First-principles data

[MACE-MPA-0 (machine-learned potential)] Sc1 Si1 Te5 Y4 (space group C2/m, monoclinic): mean atomic volume = 30.4 Å^3/atom
[DFT-PBEsol] Ge3 Mg2 Pb1 Se8 Sn2 (space group C2/m, monoclinic): mean atomic volume = 23.4 Å^3/atom